Task: estimate the DFT-r2SCAN result for NiCoS4 in P21/c.
Answer: largest atomic moment 1.32 μB and size of the spin polarisation at Fermi level 100 %

Task: estimate the r²SCAN+rVV10 result for TaNiGa in Cmcm (treated as non-magnetic).
Answer: density 12.58 g/cm³, cohesive energy 5.83 eV/atom and states at Fermi level 0.74 per eV per atom

Task: estimate the r²SCAN+U result for Li3Ni2In3O8 in C2.
Answer: calculated least direct gap 2.54 eV

Task: estimate the DFT-r2SCAN result for Ba2PbTeO6 in C2/m.
Answer: volume 16.2 Å³ per atom

Q: What does DFT-HSE06 give for NaTmTe2 in R-3m (remark: 4f levels left out)?
A: The calculated band gap is 1.90 eV.

Q: What does DFT-r2SCAN give for Li2Mn2Hg13O3 in Cm?
A: The largest atomic moment is 3.89 μB, the magnetisation is 0.01 T, the size of the spin polarisation at Fermi level is 19 % and the lead of parallel spins over the best other order is -134 meV per magnetic atom.

Task: estimate the DFT-PBE result for Ta2VCo2Si3 in Cmc2_1.
Answer: density 9.51 g/cm³, cohesive energy 6.28 eV/atom and states at Fermi level 0.72 per eV per atom

Task: estimate the DFT-r2SCAN result for NaEuPO4 in Ama2 (remark: the magnetic order is undecided).
Answer: largest atomic moment 6.76 μB, magnetisation 0.87 T and lead of parallel spins over the best other order 1 meV per magnetic atom

Task: estimate the DFT-HSE06 result for Na4Cu2Se3 in I4/mmm.
Answer: formation energy -0.80 eV per atom

Q: What does HSE06+D3 give for NaAuCl2 in C2/m?
A: The net magnetic moment is 0.00 μB per atom.

Q: What does DFT-r2SCAN give for ferrous pseudobrookite (FeTi2O5)?
A: The formation energy is -2.84 eV per atom.

Task: estimate the DFT-HSE06 result for Na3SbS4 in I-42m.
Answer: calculated least direct gap 3.49 eV and density 2.29 g/cm³

Task: estimate the DFT-PBE result for ThMo3C4 in Pm-3n (no spin).
Answer: density 8.77 g/cm³, cohesive energy 6.51 eV/atom and states at Fermi level 1.22 per eV per atom

Q: What does r²SCAN+U give for Fe2GaMoO6 in R3?
A: The calculated band gap is 1.45 eV.

Q: What does DFT-r2SCAN give for PbSiF6 in R-3?
A: The volume is 12.0 Å³ per atom.

Q: What does DFT-r2SCAN give for Pb(BF4)F in P4/nmm?
A: The formation energy is -2.83 eV per atom.